Computed values

According to DFT (r2SCAN), InRu4ScHf2 (space group P2/m) has a density of 11.56 g/cm3, a mean nearest-neighbour distance of 2.733 angstrom, a unit cell dimension a of 7.814 angstrom, a cell length b of 4.553 angstrom, a c-axis lattice parameter of 7.890 angstrom and a β angle of the conventional unit cell of 109.6 degrees.

According to r2SCAN+D3(BJ), Sb_{Ta} in MoTaS4 (space group R3m) (1 of 4 replaced) (remark: doubtful) has a density of states N(E) averaged over approximately EF ± 0.4 eV of 0.228 states/eV per atom.

At the SevenNet-0 (machine-learned potential) level, the (110) surface of TiTaNbMo6 (space group Fmm2) (8.6 Å film) shows a surface formation energy of 2.7 J/m².

According to DFT (r2SCAN), Ga_{As}^0 (site 2 of 4) in Al2GaAs2Sb (space group P1) (periodic cell with 48 atoms) (remark: doubtful: the moment doesn't fit the electron count, so bands are partly filled on this k-mesh) has a calculated widest gap in the density of states around EF of 0.248 eV and a calculated HOMO-LUMO energy gap ΔEHL of 0.000 eV.

According to MACE-MPA-0 (machine-learned potential), the Ga4PtIr3(110) surface (space group P4/mmm) (10.3 Å thin film) has a surface formation energy of 1.2 J/m².

According to PET-OMat-S (machine-learned potential), MnPdSrGe2 (space group I-4m2) has a B0 of 82 GPa.

At the DFT (r2SCAN) level, the InAgMgSe3(010) surface (space group Cm) (6.4 Å thin film) shows a calculated lowest direct band-gap energy E_dir of 1.694 eV.

According to vdW-DF-cx, In2AgAu6 (space group P42/mnm) has a density of states N(E) averaged over approximately EF ± 0.4 eV of 0.257 states/eV per atom.

At the DFT (r2SCAN) level, V_{Tl}^0 (site 2 of 2) in TlAuSb (space group Pna21) (24-atom supercell, elemental reference states) shows a ΔEf of 0.7 eV.

At the DFT-PBEsol level, PbAgCsF6 (space group P312) (remark: doubtful) shows a static εr of 6.

According to MACE-MPA-0 (machine-learned potential), the Pd6SiSb2(10-10) surface (space group P-62m) (6.0 Å thin film) has a surface formation energy of 0.8 J/m².

According to HLE16, the perovskite InBiO3(010) surface (space group Pna21) (11.3 Å thin film) has a calculated lowest direct band-gap energy E_dir of 3.357 eV.

According to DFT-PBEsol, Ge substituting for P in KH2PO4 (space group Fdd2) (1 in 4) has a total spin moment ms of the cell of 1 μB and a max. atomic spin moment ms of 0.200 μB.

At the HSEsol level, PbBa2SrTe4 (space group P2/m) shows a calculated band gap of 2.6 eV.

According to OFR2, CuMgBa (space group P4/nmm) has a density of states N(E) averaged over approximately EF ± 0.2 eV of 0.773 states/eV per atom.

According to r2SCAN+SOC, SnTe2 (space group P63mc) has a density of states N(E) averaged over approximately EF ± 0.4 eV of 0.391 states/eV per atom.

According to SevenNet-l3i5 (machine-learned potential), the (100) surface of RhPt2B (space group Pmmn) (4.2 Å film) has a surface formation energy of 2.0 J/m².

According to mTASK, Rb2ZrCl4Br2 (space group I4/m) (remark: doubtful) has a hole eff. mass (directional harmonic avg.) of 2.813 m_e.

According to DFT (r2SCAN), C_{i}^0 in Cu2MgSr (space group P63/mmc) (periodic cell with 32 atoms) has a density of states N(E) averaged over approximately EF ± 0.4 eV of 0.448 states/eV per atom.

At the r2SCAN+SOC level, Ga3In4Te6Se (space group P-1) shows a density of states N(E) averaged over approximately EF ± 0.4 eV of 0.423 states/eV per atom.

At the hybrid DFT (HSE06) level, the NiV5(010) surface (space group Cmmm) (18.1 Å thin film) shows a density of states N(E) averaged over approximately EF ± 0.2 eV of 0.808 states/eV per atom.

At the DFT (LDA) level, the Ga2PdIrSr(100) surface (space group P4/nmm) (6.5 Å thin film) (remark: doubtful: it includes the strain energy of another functional's geometry) shows a surface formation energy of 1.4 J/m².

At the DFT (r2SCAN) level, fluorite-type Sn2Pt shows a density of states N(E) averaged over approximately EF ± 0.4 eV of 0.334 states/eV per atom.

At the DFT-PBEsol level, a thin film exposing the (110) face of AuBa2P (approximately 8 Å thick, indexed in the ordered unit cell, with Sb on the outermost P sites) shows a thickness between the outermost atoms of 5.818 angstrom and a nearest-neighbour separation between a substitutional atom and the host film of 3.390 angstrom.